In2Ag12AlGa (I4/mmm, No. 139) by AM05 (remark: doubtful: it includes the strain energy of another functional's geometry) => mixing energy relative to InAg6Al and InAg6Ga in the P4/mmm structure 0.694 meV/atom